GGA-PBEsol run on Ru [P6_3/mmc, No. 194], ordered alloy with Sb on 1 of 16 Ru sites, charge-neutral Ru15Sb cell with P-6m2 symmetry finished: average lattice constant a (per host unit cell) = 2.712 angstrom, average lattice constant ⟨c⟩ in terms of the host cell = 4.299 angstrom
RPBE run on Cu [Fm-3m, No. 225], ordered alloy with Y on 1 of 16 Cu sites, neutral Im-3m Cu15Y cell finished: average lattice constant a (per host unit cell) = 3.782 angstrom
GGA-PBEsol run on Ge [Fd-3m], ordered alloy with Se on 1 of 16 Ge sites, neutral Ge15Se cell of symmetry F-43m finished: average lattice constant a (per host unit cell) = 5.731 angstrom
RPBE run on W [Im-3m, No. 229], ordered alloy with Al on 1 of 16 W sites, uncharged W15Al ordered cell, symmetry Pm-3m finished: average lattice constant a (per host unit cell) = 3.189 angstrom